Simulation summary

rutile-type TaO2 | DFT-r2SCAN (remark: the lattice has imaginary phonons at 295 K in one or more functionals) | cell parameter a 4.962 Å | cell length c 2.855 Å [experiment: a = 4.71, c = 3.06 Å (rutile)]
N2 adsorbed on the (131) surface of C54-phase TiSi2 with mixed Si/Ti termination (lattice parameters a < b < c) | detailed balance with unit sticking on rev-vdW-DF2 (remark: this method missed its lab check on binding energies) | desorption rate constant at 200 °C, log10(k/s⁻¹) 8.0 | desorption rate constant at 300 °C, log10(k/s⁻¹) 9.4 | desorption rate constant at 400 °C, log10(k/s⁻¹) 10.3
a-InGaZnO4 cooled at a rate of 3 × 10¹² K/s, O atom (neighbours Ga at 1.88 Å (which has 3 O), Ga at 1.88 Å (4 O), Zn at 2.09 Å (4 O); 2.52 Å from the defect) at an O vacancy (charge +1; the missing O was bonded to 2 Ga and 2 Zn; nearest metals Ga at 1.8 Å, Zn at 2.0 Å, Zn at 2.3 Å, Ga at 2.4 Å and Ga at 3.6 Å) | DFT-r2SCAN (remark: a learned potential made the glass; this form is never the stable one in HSE06) | atomic s spin population ρ_s in the PAW sphere 0.005 electrons | l = 1 projected spin population in the atom's PAW augmentation sphere 0.048 electrons
polar Pca2₁ phase of HfO2 with 12.5 cat.% Er and compensating vacancies on 3.12% of O sites, 0 GPa, one Hf28Er4O62 quasirandom supercell, spatially uniform +P to −P switching, tetragonal pathway | DFT-PBEsol (remark: not checked against measurements) | switching barrier E_b 36.9 meV per formula unit | energy of the switched state relative to the initial state, with the dopant sites unchanged 32.1 meV per formula unit | ferroelectric polarization P_s along c, half of the total reversal 2P_s 38.5 μC cm⁻²
amorphous WO3 with 4.1 OH per nm² (a model of tungsten's native oxide), dimethylbis(methylcyclopentadienyl)hafnium adsorbed, 1.46 nm² cell, gas at 10 Pa | transition-state theory on r2SCAN+rVV10 (remark: not checked against measurements; one patch of a glass that a learned potential made) | common logarithm of the fraction of sites occupied by the intact molecule at equilibrium at 250 °C, disregarding reactions -5.2
single H atom on a freestanding 1H-WS2 monolayer with one S vacancy in the top surface, where it lands from below | RPBE-D3(0) on r2SCAN+rVV10 geometries | net spin magnetisation 1 Bohr magnetons
gas-phase reaction HfCp2Cl2 + C6H5OH → Hf(OC6H5)Cp2Cl + HCl, second reactant: a molecular model of a phenolic hydroxyl; surface modeled: an oxidised carbon mask, or a resist | transition-state theory with Eckart tunneling on r2SCAN-D4//ωB97X-D3(BJ) (remark: not checked against measurements) | log₁₀ of the rate coefficient in cm³ molecule⁻¹ s⁻¹ at 100 °C in the high-pressure limit -19.6 | log₁₀ of the rate coefficient in cm³ molecule⁻¹ s⁻¹ at 200 °C in the high-pressure limit -19.0 | log₁₀ of the rate coefficient in cm³ molecule⁻¹ s⁻¹ at 300 °C in the high-pressure limit -18.6 | log₁₀ of the rate coefficient in cm³ molecule⁻¹ s⁻¹ at 400 °C in the high-pressure limit -18.3
reaction Ru(cymene)(chd)* → Ru(cyclo[C(C(CH3)2)CHCHC(CH3)CHCH])(chd)* + H* on Ru(0001) precovered with 3.8 NH per nm², 1.59 nm² cell, chd: 1,3-cyclohexadiene, cymene: p-cymene | harmonic transition-state theory on RPBE//rev-vdW-DF2 (remark: the barrier may be too high, as the path starts above the reactants' lowest state; any barrier to entering the layer is left out; may be too fast, as any rise to the separated fragments isn't counted) | decadic logarithm of the reactive sticking coefficient at 300 °C in the absence of blocking by the layer -26.3